When a (311)-oriented Mo surface [Im-3m] (unreconstructed (211) vicinal) is calculated with LDA on rescaled PBEsol geometries (remark: not checked against measurements), the surface energy is 3.56 J/m2. Measurements on Mo (bcc, Im-3m) find a mean surface energy of 2.2 J/m².

When antifluorite Rh2P is calculated with PBEsol, the lattice constant a is 5.484 Å. Experimentally, it has a = 5.51 Å (fluorite type).

When the self-trapped-hole peroxide state (q = +2) in a-In-Ga-Zn-O with In:Ga:Zn = 5:1:6 (on atoms within a few Å of an O site at the top of the valence band, originally bonded to Ga at 1.90 Å, Zn at 1.95 Å, Zn at 2.07 Å, In at 2.33 Å, Fermi level at the conduction band minimum, against the perfect film) is calculated with HSE06 (relaxed in HSE06) (remark: a learned potential made the glass; not checked against measurements, and a related check on crystals missed; one site in one model), the formation energy (charge +2) is 2.83 eV.

We ran r2SCAN+rVV10//rev-vdW-DF2 on the surface reaction CHC(ads) → C2(ads) + H(ads) on Co/Si-terminated CoSi(100) with 13.7 Si adatoms per nm² (A = 1.17 nm²) (remark: not checked against measurements; the surface itself rearranges; the layer rearranges into a higher form than its reference, and a lower one may exist; the slab's lower magnetic state isn't used) and found that its reaction energy (each species adsorbed separately) is 0.77 eV.

We ran PBEsol (partly with r2SCAN force constants) + T-matrix and Boltzmann transport on S on O's site in wurtzite ZnO [P63mc] (neutral, 1e20 defects/cm³, averaged over directions) (remark: the same calculation in r2SCAN missed its lab check) and found that its lattice thermal conductivity at 300 K (with only the defect's mass change) is 45.9 W/(m K) and its lattice thermal conductivity at 300 K (with only the defect's force-constant change) is 39.6 W/(m K).

We ran r2SCAN+rVV10 on a B atom (in BH2; bonded to 2 H, and to 4 W of the surface) of reacted B2H6 (split into BH3 (on W), BH2 (on W) and H (on W)) on clean W(110) surface (adsorption density 0.88 nm⁻²) (remark: other products may be lower) and found that its shortest bond length B-H is 1.20 Å, its longest bond length B-H is 1.31 Å, its shortest bond length B-W (to the surface) is 2.20 Å, its longest bond length B-W (to the surface) is 2.80 Å and its height above the adsorbate-free surface's top heavy atom is 1.6 Å.

We ran LC-ωPBE-D3(BJ)/SMD//B3LYP-D4 on the combined attack of HF and H3O⁺ on a Si(OSiH3)3-OSiH3 cluster representing SiO2 with Si–O bond rupture in aqueous medium (associative reaction path, 1 M etchant as a preformed complex, 3 added explicit waters) (remark: this method missed its lab check) and found that its Gibbs energy of the reactant complex relative to the separated reactants (25 °C) is 38.5 kJ/mol, its Gibbs energy of the first transition state relative to the separated reactants (Si-F forms and 2 H transfers, 25 °C) is 78.0 kJ/mol, its Gibbs energy of the first intermediate relative to the separated reactants (adduct, 25 °C) is 74.6 kJ/mol, its Gibbs energy of the second intermediate relative to the separated reactants (adduct, 25 °C) is 62.2 kJ/mol and its Gibbs energy of the product complex relative to the separated reactants (25 °C) is 30.8 kJ/mol.

When *WO2F2 → *WOF2 + *O on t-WSi2(112) (tetragonal phase, Si-terminated) is calculated with rev-vdW-DF2 (remark: this method missed its lab check), the activation barrier from the adsorbed reactant is 1.23 eV and the energy of the transition state relative to the gas-phase reactant is -1.77 eV.

We ran r²SCAN on a Zn atom (bonded to 5 O; to 3 O without the defect; 3.73 Å from the defect) at an O vacancy holding one H (charge -1; as H on metal; the missing O was bonded to 1 In and 3 Zn; nearest metals Zn at 1.9 Å, Zn at 2.0 Å, Zn at 2.1 Å, In at 2.1 Å and Zn at 3.0 Å) in amorphous indium zinc oxide with an atomic In:Zn ratio of 1:3 (remark: not checked against measurements; a learned potential made the glass; it may ionize in a larger cell; metals trap two of the electrons, and in HSE06 such forms are almost never as stable as charge +1; without the cell's charged background, about 0.2 eV higher per unit of positive charge; with the core hole its sign may differ) and found that its initial-state Zn 1s binding-energy shift (relative to its element's mean in the defect-free film) is -0.29 eV and its initial-state Zn 1s binding-energy shift (relative to the same atom without the defect) is -0.93 eV.

When the gas-phase WCl6 + Al(CH3)3 ligand-exchange product complex before dissociation into W(CH3)Cl5 and Al(CH3)2Cl (2S+1 = 1) is calculated with ωB97M-V//ωB97X-D3(BJ) (remark: not checked against measurements), the enthalpy at 298 K relative to the separated reactants is -119.7 kJ/mol.

When an O atom (bonded to 1 Ga and 3 Zn at 1.85 to 2.27 Å) in amorphous InGaZnO4 generated with a cooling rate of 3 K/ps (pristine, quenched model 7) is calculated with HSE06 on r2SCAN geometries (remark: such values missed their lab check; a learned potential made the glass), the quadrupole coupling C_Q of ¹⁷O is 2.01 MHz.

When outward O diffusion at Cu(110) (1.8 × 10¹⁴ O atoms/cm², migration from the most favorable site 2.15–4.3 Å deep to the most favorable one no deeper than 2.15 Å) is calculated with rev-vdW-DF2, the overall barrier (without zero-point energy) is 0.39 eV, the zero-point correction to the barrier is -0.01 eV and the rate prefactor (300 °C) is 6e+12 s⁻¹.

When Rh/W2N(001) (single adatom, clean surface, tetragonal β-Mo2N structure type) is calculated with r2SCAN+rVV10 (remark: this method missed its lab check on barriers; the slab's magnetism may be an artefact; the surface is metastable, as it has a lower form), the hopping diffusion barrier in the easiest direction is 1.110 eV and the hopping diffusion barrier in the second easiest direction is 1.152 eV.

When O-vacancy defect near the interface between Al2O3 and Al0.25Ga0.75N(0001) (1.1 Å into amorphous Al2O3 from interface 2 (N face, (000-1), of Al0.25Ga0.75N)) is calculated with r²SCAN (remark: one site in one model; shallow levels aren't counted; a nearby site is lower; a lower state of another sort isn't counted; the defect moves or rebonds away from this site; a lower structure may be missing), the stable charge with the Fermi level at the VBM of Al0.25Ga0.75N is 2 e and the stable charge with the Fermi level at the CBM of Al0.25Ga0.75N is 0.00 e.

When the SiN adsorbate on the Al/Sc-terminated Al3Sc(111) facet is calculated with RPBE//rev-vdW-DF2 (remark: the same calculation in rev-vdW-DF2 missed its lab check), the formation energy (against NH3(g), SiH4(g) and H2(g)) is 0.08 eV.

When B19 AuCd [Pmma] (relaxed using the r2SCAN functional, b the shortest axis and c the longest) is calculated with HSE06 + Boltzmann transport with a constant mean free path (remark: not checked against measurements), the transverse orbital magnetoresistance Δρ/ρ (averaged over three axes, with field times mean free path at 100 T nm) is 1.5 %, the transverse orbital magnetoresistance Δρ/ρ (averaged over three axes, with field times mean free path at 1000 T nm) is 31 %, the longitudinal orbital magnetoresistance Δρ/ρ (averaged over three axes, with field times mean free path at 100 T nm) is 0.50 % and the longitudinal orbital magnetoresistance Δρ/ρ (averaged over three axes, with field times mean free path at 1000 T nm) is 9.2 %.

When the point defect Cr_{Ga} in wurtzite GaN (charge 0, spin 3/2, about C1 symmetry, nucleus: Ga with 4 N at 1.94 to 1.95 Å, 3.21 Å from the atom with the most spin) is calculated with DD-PBE0 on HSE06 geometries, the quadrupole coupling eQVzz/h of ⁶⁹Ga is -2.13 MHz and the net spin on the atom (in its Voronoi cell) is 0.013 electrons.

When the gas-phase reaction S(OtBu)2 → S(OtBu) + OtBu is calculated with a collision-limit estimate on CCSD(T)//PBE0-D3(BJ) (remark: not checked against measurements), the log10 of an upper bound on the high-pressure rate constant in s⁻¹ (200 °C) is -9.7, the log10 of an upper bound on the high-pressure rate constant in s⁻¹ (300 °C) is -4.4 and the log10 of an upper bound on the high-pressure rate constant in s⁻¹ (400 °C) is -0.7.

We ran r2SCAN+rVV10 on an N atom (bonded to N, and to Ti of the surface) of intact adsorbed N2 on bare TiN(100) surface (adsorption density 0.86 nm⁻²) and found that its bond length N-N is 1.11 Å, its bond length N-Ti (to the surface) is 2.17 Å and its height above the adsorbate-free surface's top heavy atom is 2.1 Å.

When CH2CNH adsorbed on Si-terminated CoSi2(111) is calculated with rev-vdW-DF2 (remark: this method missed its lab check on binding energies), the harmonic free energy of adsorption at 10 Pa (200 °C) is -0.76 eV, the harmonic free energy of adsorption at 10 Pa (300 °C) is -0.47 eV and the harmonic free energy of adsorption at 10 Pa (400 °C) is -0.19 eV.

When the K + Nb system (two neutral atoms in free space) (spin treatment: unrestricted, state: lowest found) is calculated with scalar-relativistic r2SCAN (remark: spin-contaminated, so the true ground state's may differ), the net number of unpaired spins (0.35 Å apart) is 0.00.

When perovskite SrTiO3 with 1 La for Sr and 1 Al for Ti in 4 formula units (lowest arrangement found, (001) film at +1% biaxial strain, space group P1) is calculated with r2SCAN+rVV10 (remark: not checked against measurements; for one orientation of the dopants), the mean bond length of Sr is 2.730 Å, the shortest bond of Sr is 2.573 Å, the effective coordination number of Sr is 11.3, the largest displacement of Sr from its ideal site is 0.07 Å, the mean bond length of La is 2.674 Å and the shortest bond of La is 2.554 Å.

We ran transition-state theory on rev-vdW-DF2//r2SCAN+rVV10 on the reaction C6H13S* + H* → HexSH at a full inhibitor layer of hexanethiol (bound by HexSH + OH* → C6H13S* + H2O; 4.2 per nm²) on amorphous HfO2 with 6.7 OH/nm² (supercell area of 1.19 nm²) (remark: r2SCAN+rVV10 missed its lab check on layers' densities and losses; one patch of a glass that a learned potential made; the loss may only thin the layer) and found that its log10 of the net rate per site in s⁻¹, ignoring competing reactions (150 °C) is 6.8, its log10 of the net rate per site in s⁻¹, ignoring competing reactions (250 °C) is 9.1, its log10 of the net rate per site in s⁻¹, ignoring competing reactions (350 °C) is 10.5 and its log10 of the net rate per site in s⁻¹, ignoring competing reactions (450 °C) is 11.1.

We ran HSE06 on interstitial H near the interface of orthorhombic Hf0.5Zr0.5O2(100) on amorphous SiO2 (4.1 Å into the orthorhombic Hf0.5Zr0.5O2 from interface 1, bonded to 1 O at charge +1, bonded to 1 Hf + 1 Zr at charge -1) (remark: one site in one model; the H stays a proton, with its electrons on the stack's own atoms) and found that its net spin moment (charge state 0) is 1 μB, its length of the H atom's shortest bond, to O (charge state 0) is 1.003 Å, its intrinsic atomic orbital (IAO) charge of the H atom (charge state 0) is 0.29 e and its largest Hirshfeld spin of one atom, on Zr (charge state 0) is 0.40 μB.